Compound & Space group & System & Method & Remark & Result & observed \\
\hline
cubic VPb$_{3}$ & Pm-3n, No. 223 & - & PBEsol & - & calculated density 10.83 g/cm^3; mean nearest-neighbor separation 3.041 Å; unit-cell edge length a 5.907 Å; mean bond length between the Pb site and its 14 nearest neighbours 3.433 Å & - \\
cubic TiPtZn$_{2}$ & Fm-3m, No. 225 & - & PBE & - & lowest zone-center optical phonon frequency (negative if imaginary) 109.3 cm^-1 & - \\
monoclinic WVSe$_{4}$ & P2$_{1}$/c, No. 14 & spins ferromagnetic & r2SCAN+rVV10 & - & DOS within ~0.4 eV of E$_{F}$ 0.470 states/eV per atom; spin polarisation of the electronic states near the Fermi level -4.14 %; largest on-site spin moment 1.656 Bohr magnetons & - \\
ZnTe & F-43m & - & LDA & - & formation energy from the elements -0.39 eV/atom & formation enthalpy = -117.6 kJ/mol \\
GeSi3C6 & Cm & -1% biaxial strain in the (001) plane & PBE & - & distance from Ge to its farthest first-shell neighbor 2.425 Å; perpendicular strain ε$_{⊥}$ along the (001) normal 0.667 % & - \\
Cu2MgHfS4 & P-3m1 & - & MACE-MPA-0 (machine-learned potential) & - & elastic constant C$_{11}$ 65.33 GPa; elastic constant C$_{12}$ 40.11 GPa; elastic constant C$_{13}$ 62.29 GPa; elastic constant C$_{33}$ 210.2 GPa; elastic constant C$_{44}$ -1.87 GPa & - \\
monoclinic ordered GeSe$_{0.75}$Te$_{0.25}$ & Pm, No. 6 & - & SCAN & - & orientationally averaged effective hole mass (harmonic average) 0.374 m_e & - \\
monoclinic Sn$_{2}$GeSiO$_{8}$ & C2/m, No. 12 & - & SevenNet-l3i5 (machine-learned potential) & - & bulk modulus 207 GPa & - \\
K2Pb2Cr2O7 & P-3 & - & PBE+U & - & V/N 18.9 Å³/atom & - \\
trigonal HfSTe & P3m1, No. 156 & +1% uniaxial strain along [11-20] & AM05 & - & DOS within ~0.2 eV of E$_{F}$ 0.209 states/eV per atom; ⟨v$_{F}$⟩ 3.833 10⁵ m/s & - \\
trigonal In$_{6}$PAs$_{5}$ & P3m1, No. 156 & - & PW91 & doubtful: it includes the strain energy of another functional's geometry & formation energy from the elements -0.24 eV/atom & - \\
orthorhombic TiTaW$_{2}$ & Cmm2, No. 35 & - & EAM (force field) & - & Hill shear modulus 87.04 GPa; polycrystalline Young's modulus (Hill) 228.6 GPa; ν$_{VRH}$ 0.313; aggregate compressional wave velocity V$_{P}$ 4.655 km s⁻¹; transverse sound velocity v$_{t}$ of the polycrystalline aggregate 2.427 km s⁻¹; Debye temperature from elastic wave velocities 315.9 K & - \\
orthorhombic silicon carbide (SiC) & Imm2, No. 44 & -4.5% biaxial strain in the (001) plane & PET-OMat-S (machine-learned potential) & - & E(ε) − E(0) 55.90 meV atom⁻¹; half-trace of the in-plane stress tensor (compression negative) -18.32 GPa & - \\
C15 Laves phase BaPd2 & Fd-3m & - & PET-MAD-S 1.6 (machine-learned potential) & - & V/N 21.4 Å³/atom & - \\
Pt2Co2SiSn3 & Pm & - & PET-OMat-S (machine-learned potential) & without LO-TO splitting & highest optical phonon frequency at Γ 278 cm^-1 & - \\
trigonal ordered Ga$_{0.5}$Al$_{0.5}$As & P3m1, No. 156 & - & PBE+D3(BJ) & - & computed band gap 0.73 eV & - \\